Simulation summary

ωB97X-D3(BJ) run on intermediate complex in the ligand exchange VOCl3 + AlI3 → VOCl2I + AlClI2 in the gas phase, singlet, with both the old and the new bonds finished: Al–Cl separation for the bond created by the reaction = 2.23 Å, Mayer bond index of the Al-Cl bond that the reaction creates = 0.75
ωB97X-D3(BJ) run on the product complex of the gas-phase ligand exchange CoCl2 + AlH(CH3)2 → CoHCl + Al(CH3)2Cl, quartet finished: Al–Cl separation for the bond created by the reaction = 2.31 Å, Mayer bond index of the Al-Cl bond that the reaction creates = 0.60